Computed values

monoclinic BaAuSn$_{2}$ (C2/c, no. 15) / r2SCAN / Ba 5d PDOS at E$_{F}$ (states/eV/Ba atom): 0.32 / Au 5d PDOS at E$_{F}$ (states/eV/Au atom): 0.10 / Sn 5s PDOS at E$_{F}$ (states/eV/Sn atom): 0.036 / Sn 5p PDOS at E$_{F}$ (states/eV/Sn atom): 0.40
monoclinic Ba$_{3}$S$_{4}$I$_{2}$ (C2/c, no. 15) / r²SCAN+rVV10 / K/μ: 2.20 / longitudinal sound velocity: 3.49 km s⁻¹ / shear wave velocity: 1.86 km s⁻¹ / mean sound speed: 2.08 km s⁻¹ / Debye temperature θ$_{D}$: 193 K / minimum lattice thermal conductivity κ$_{min}$: 0.39 W/(m·K)
CaMgAg2Al2 (P-3m1) / r2SCAN / imaginary part of the interband dielectric function at 3 eV: 9.8 / imaginary part of the interband dielectric function at 5 eV: 3.7
LiZnSb (F-43m) / r2SCAN / average net Bader charge per Li atom: 0.87 e / average net Bader charge per Zn atom: 0.31 e / average net Bader charge per Sb atom: -1.18 e
monoclinic Gd$_{4}$U$_{2}$O$_{11}$ (C2, no. 5) / r²SCAN+U / net spin moment: 0.1 μB/atom
triclinic C$_{26}$H$_{30}$Co$_{2}$N$_{16}$O$_{6}$ (P$\bar{1}$, no. 2) / r²SCAN+rVV10 / number of electrons in occupied 2p states per N atom: 3.1 / nitrogen 2p band centre (filled states only, valence band top at zero): -5.69 eV / number of electrons in occupied 1s states per H atom: 0.6 / hydrogen 1s band centre (filled states only, valence band top at zero): -6.85 eV
tetragonal Ba$_{2}$PtBiN (P4/mmm, no. 123) / r²SCAN+rVV10 / number of electrons in occupied 5p states per Ba atom: 6.0 / barium 5p band centre (filled states only, Fermi level at zero): -13.79 eV / number of electrons in occupied 5d states per Pt atom: 8.5 / platinum 5d band centre (filled states only, Fermi level at zero): -3.72 eV / number of electrons in occupied 6s states per Bi atom: 1.8 / bismuth 6s band centre (filled states only, Fermi level at zero): -10.12 eV
HfVB3 (Cmcm) / r2SCAN / nearest-neighbour B–B distance: 1.79 angstrom / shortest V–B bond length: 2.28 angstrom / shortest Hf–B bond length: 2.44 angstrom
orthorhombic Mg$_{5}$Ag$_{6}$Al (Immm, no. 71) / r2SCAN / ρλ figure of merit along the worst transport axis: 12.6 ×10⁻¹⁶ Ω m²
rhombohedral KYbSe$_{2}$ (R$\bar{3}$m, no. 166) / r²SCAN+rVV10 / modulus of rigidity (G): 22.9 GPa / Young's modulus E: 57.6 GPa / Poisson ratio (ν): 0.26 / density ρ: 5.48 g/cm3 / bulk modulus (K): 39.6 GPa / A$_{U}$: 1.0
cubic Rb$_{4}$KCd$_{3}$F$_{12}$ (Im$\bar{3}$m, no. 229) / r2SCAN / shortest Cd–F bond length: 2.07 angstrom / shortest K–F bond length: 2.42 angstrom / shortest Rb–F bond length: 3.17 angstrom
tetragonal MgB$_{2}$O(OH)$_{6}$ (P4$_{2}$/n, no. 86) / r2SCAN / stiffness matrix element C$_{11}$: 91.3 GPa / stiffness matrix element C$_{12}$: 48.5 GPa / stiffness matrix element C$_{13}$: 24.8 GPa / stiffness matrix element C$_{33}$: 132 GPa / stiffness matrix element C$_{44}$: 39.4 GPa / stiffness matrix element C$_{66}$: 63.1 GPa
tetragonal KSbBr$_{2}$F$_{4}$ (P4$_{2}$/m, no. 84) / r2SCAN / shortest Sb–F bond length: 1.92 angstrom / shortest Sb–Br bond length: 2.50 angstrom / shortest K–F bond length: 2.65 angstrom
BaRhGa6 (P4/mmm) / r2SCAN / number of electrons in occupied 5p states per Ba atom: 5.9 / barium 5p band centre (filled states only, Fermi level at zero): -13.37 eV / number of electrons in occupied 4d states per Rh atom: 8.4 / rhodium 4d band centre (filled states only, Fermi level at zero): -2.45 eV / number of electrons in occupied 4s states per Ga atom: 1.1 / gallium 4s band centre (filled states only, Fermi level at zero): -6.40 eV
rhombohedral GdCo$_{12}$B$_{6}$ (R$\bar{3}$m, no. 166) / r2SCAN (remark: metallic, and in good metals electrons carry most of the heat) / K/μ: 1.81 / longitudinal sound velocity: 6.74 km s⁻¹ / shear wave velocity: 3.80 km s⁻¹ / mean sound speed: 4.23 km s⁻¹ / Debye temperature θ$_{D}$: 588 K / minimum lattice thermal conductivity κ$_{min}$: 1.7 W/(m·K); vs observed: Debye temperature = 480 K (calorimetric, specific heat)
Cs2LiAgF4 (I-4) / r²SCAN + spin-orbit coupling / VB spin splitting: 8 meV / conduction band spin-splitting energy: 0.00 meV
monoclinic La$_{8}$AuGa$_{2}$ (C2/m, no. 12) / r2SCAN / absorption cross section per particle volume (C$_{abs}$/V) for a small sphere immersed in water, 400 to 700 nm: 16 μm²/μm³ / absorption cross section per particle volume (C$_{abs}$/V) for a small sphere immersed in water, 700 to 1350 nm: 3.9 μm²/μm³
hexagonal NdPtSb (P6$_{3}$mc, no. 186) / r2SCAN / average net Bader charge per Nd atom: 1.68 e / average net Bader charge per Pt atom: -1.33 e / average net Bader charge per Sb atom: -0.35 e
orthorhombic Sr$_{2}$Pd$_{5}$Sb$_{3}$ (Ibam, no. 72) / r2SCAN / Sr 4d PDOS at E$_{F}$ (states/eV/Sr atom): 0.49 / Pd 4d PDOS at E$_{F}$ (states/eV/Pd atom): 0.39 / Sb 5s PDOS at E$_{F}$ (states/eV/Sb atom): 0.050 / Sb 5p PDOS at E$_{F}$ (states/eV/Sb atom): 0.71
orthorhombic CeYbCuTe$_{3}$ (Cmcm, no. 63) / r²SCAN+rVV10 / electric field gradient V$_{zz}$ at Cu: -0.84 ×10²¹ V/m² / η$_{Q}$(Cu): 0.40 / absolute value of eQV_zz/h at the copper nucleus: 4.46 MHz / highest Cu NQR frequency: 2.29 MHz
monoclinic BaAsSe$_{2}$ (C2, no. 5) / r²SCAN+rVV10 / bulk modulus B$_{0}$: 32 GPa
β-SiBr$_{4}$ / HSE06 / calculated lowest direct bandgap: 5.44 eV / bandgap calculated with spin–orbit coupling (SOC): 5.31 eV
orthorhombic CaPdSi (Imm2, no. 44) / r2SCAN / mean ε2 over 800–2500 nm (interband only, no Drude term): 17
trigonal Y$_{3}$N$_{2}$S (P$\bar{3}$m1, no. 164) / r2SCAN / ω$_{p}$: 3.90 eV / Fermi velocity v$_{F}$ (rms): 7.36 ×10⁵ m/s / ρλ: 24.0 ×10⁻¹⁶ Ω m² / lowest plasma frequency ω$_{p}$: 2.06 eV / max. plasma freq.: 4.54 eV / product of resistivity and electron mean free path along the most favourable axis: 17.8 ×10⁻¹⁶ Ω m²